First-principles data

Crystal & Symmetry & System & Method & Workfunction [eV] \\
\hline
Ti5Zn2Al & I4/mmm & (100) surface, 4.0 Å film & r²SCAN+D3(BJ) & 3.79 \\
BaPdGa(001) surface & P2$_1$3, #198 & film thickness 10.2 Å & r2SCAN & 2.78 \\
Ti$_2$VSi$_2$Ge(100) surface & Cmmm, #65 & film thickness 10.6 Å & vdW-DF2 & 4.32 \\
WPd$_2$(100) surface & Immm, #71 & film thickness 4.1 Å & HSE06 & 4.84 \\